gas-phase oxidative addition Ir(acac)(cod) + CH$_3$CH$_2$I -> Ir(C$_2$H$_5$)(acac)(cod)I (acac = acetylacetonate, cod = 1,5-cyclooctadiene), acac: acetylacetonate, cod: 1,5-cyclooctadiene; transition-state theory with Eckart tunneling on ωB97M-V//ωB97X-D3(BJ) (remark: this method missed its lab check on rates; may be far slower at low pressure; backside and radical paths weren't searched); log10 of the per-collision reaction probability at 100 °C in the high-pressure limit -24.5; log10 of the per-collision reaction probability at 200 °C in the high-pressure limit -20.6; log10 of the per-collision reaction probability at 300 °C in the high-pressure limit -18.1; log10 of the per-collision reaction probability at 400 °C in the high-pressure limit -16.3
the gas-phase ligand exchange W(CH3)6 + BH3 → WH(CH3)5 + BH2CH3; transition-state theory with Eckart tunneling on ωB97M-V//ωB97X-D3(BJ) (ωB97X-V for some structures) (remark: not checked against measurements; overstated, as the saddle lies below the reactants); log10 of the per-collision reaction probability at 100 °C in the high-pressure limit -3.7; log10 of the per-collision reaction probability at 200 °C in the high-pressure limit -3.8; log10 of the per-collision reaction probability at 300 °C in the high-pressure limit -3.8; log10 of the per-collision reaction probability at 400 °C in the high-pressure limit -3.8